formula & case & functional & remark & result \\
\hline
substitutional P on Si sites at the (114)[1-10] symmetric tilt grain boundary of C11b-MoSi$_2$ & 1 solute atom per 0.81 nm² & r2SCAN & not checked against measurements & ΔE$_{seg}$ for the lowest-energy segregation site, bulk MoSi$_2$ substitutional reference (negative = attractive) -0.39 eV \\
vitreous CaMgSi$_2$O$_6$ & one H2O molecule, at the limiting aperture of a single model cell, centered 1.51 Å from the closest atom of the undeformed glass, with a nearest contact of 1.24 Å from diffusant H to network O & r2SCAN on r2SCAN+rVV10 geometries & not checked against measurements; a learned potential made the glass; bonds of the glass change; for the intact gas, which may also react with the glass; the gas reacts beyond the saddle; a lower path may be missing & permeation activation energy E$_P$ (maximum along the most favorable pathway through the glass, measured from the free gas) 0.90 eV; diffusion barrier (highest point on the lowest-barrier path through the glass, relative to the lowest-energy site) 1.93 eV \\
amorphous Ga-Zn-O with Ga:Zn = 1:1 & O atom (bonded to 1 Ga and 2 Zn; 3.13 Å from the defect) at interstitial H (charge -1; as a hydroxyl; nearest metals Ga at 2.3 Å, Zn at 2.4 Å, Zn at 2.6 Å, Zn at 2.7 Å and Zn at 2.9 Å) & r2SCAN & not checked against measurements; a learned potential made the glass; metals trap two of the electrons; without the cell's charged background, about 0.2 eV higher per unit of positive charge; with the core hole its sign may differ & O 1s BE shift (initial state only) vs. mean O BE of the defect-free film -0.26 eV; change in the atom's initial-state O 1s binding energy on introducing the defect 0.10 eV \\
HCOOH* → HCOO* + H* on Rh(211) precovered with 9.4 CO/nm² & surface cell area 1.07 nm² & RPBE//rev-vdW-DF2 & - & E$_a$ of the reverse step, with the products adsorbed apart as the reference 0.55 eV; apparent activation barrier, referenced to the gas-phase reactant 1.73 eV; transition-state energy relative to that on the clean surface, both referenced to the gas phase 1.55 eV \\